First-principles data

Calculations on the barium palladium silicide BaPd3Si2 (P6/mmm, #191) with r2SCAN meta-GGA yield a ⟨V_Bader⟩(Ba) of 24.3 Å³, a ⟨V_Bader⟩(Pd) of 20.0 Å³ and a ⟨V_Bader⟩(Si) of 14.2 Å³.
Calculations on C14H14MnN10 (P-1, #2) with r2SCAN+rVV10 yield a ⟨V_Bader⟩(Mn) of 10.1 Å³, a ⟨V_Bader⟩(C) of 9.8 Å³, a ⟨V_Bader⟩(N) of 14.1 Å³ and a ⟨V_Bader⟩(H) of 6.2 Å³.
With r2SCAN meta-GGA, we obtain for the molybdenum gold nitride Mo3AuN (Pm-3m, #221) a ⟨V_Bader⟩(Mo) of 13.7 Å³, a ⟨V_Bader⟩(Au) of 20.2 Å³ and a ⟨V_Bader⟩(N) of 8.1 Å³.
Calculations on Na2LiAlH6 (Fm-3m) with r2SCAN meta-GGA yield a ⟨V_Bader⟩(Na) of 9.0 Å³, a ⟨V_Bader⟩(Li) of 3.4 Å³, a ⟨V_Bader⟩(Al) of 4.4 Å³ and a ⟨V_Bader⟩(H) of 11.8 Å³.
With r2SCAN meta-GGA, we obtain for the lithium platinum rhodium oxide LiPtRhO4 (Imma, #74) a ⟨V_Bader⟩(Li) of 3.5 Å³, a ⟨V_Bader⟩(Pt) of 12.7 Å³, a ⟨V_Bader⟩(Rh) of 11.9 Å³ and a ⟨V_Bader⟩(O) of 12.8 Å³.
Calculations on SrCuPS4 (I-4, #82) with r2SCAN+rVV10 yield a ⟨V_Bader⟩(Sr) of 19.9 Å³, a ⟨V_Bader⟩(Cu) of 13.7 Å³, a ⟨V_Bader⟩(P) of 11.6 Å³ and a ⟨V_Bader⟩(S) of 29.6 Å³.
Calculations on C2H8AuBrN4S2 (C2/c) with r2SCAN+rVV10 yield a ⟨V_Bader⟩(Au) of 26.5 Å³, a ⟨V_Bader⟩(C) of 6.3 Å³, a ⟨V_Bader⟩(N) of 15.9 Å³, a ⟨V_Bader⟩(H) of 3.3 Å³, a ⟨V_Bader⟩(S) of 26.0 Å³ and a ⟨V_Bader⟩(Br) of 41.4 Å³.
Calculations on the rubidium cobalt platinum sulfide Rb2CoPt2S4 (C2/m, #12) with r2SCAN+rVV10 yield a ⟨V_Bader⟩(Rb) of 27.2 Å³, a ⟨V_Bader⟩(Co) of 12.9 Å³, a ⟨V_Bader⟩(Pt) of 21.8 Å³ and a ⟨V_Bader⟩(S) of 25.8 Å³.
With r2SCAN+rVV10, we obtain for the copper arsenide Cu7As (Pmmn, #59) a ⟨V_Bader⟩(Cu) of 11.4 Å³ and a ⟨V_Bader⟩(As) of 20.2 Å³.
With r2SCAN meta-GGA, we obtain for Ti2TaNi2Al5 intermetallic (P4/mbm, #127) a ⟨V_Bader⟩(Ti) of 11.3 Å³, a ⟨V_Bader⟩(Ta) of 23.3 Å³, a ⟨V_Bader⟩(Ni) of 22.4 Å³ and a ⟨V_Bader⟩(Al) of 11.2 Å³.
With r2SCAN+U, we obtain for the sodium cobalt oxide Na5CoO4 (Pbca, #61) a ⟨V_Bader⟩(Na) of 9.0 Å³, a ⟨V_Bader⟩(Co) of 10.0 Å³ and a ⟨V_Bader⟩(O) of 20.0 Å³.
With r2SCAN+rVV10, we obtain for the rubidium thorium selenide RbTh2Se6 (Immm, #71) a ⟨V_Bader⟩(Rb) of 27.8 Å³, a ⟨V_Bader⟩(Th) of 21.1 Å³ and a ⟨V_Bader⟩(Se) of 31.8 Å³.